Simulation summary

Rb2SiH6 (Fm-3m) by PET-MAD-S 1.6 (machine-learned potential) => longitudinal wave velocity of the polycrystalline aggregate 3.281 km s⁻¹, polycrystalline transverse sound velocity 1.602 km s⁻¹, elastic-constant Debye temperature TD 218.0 K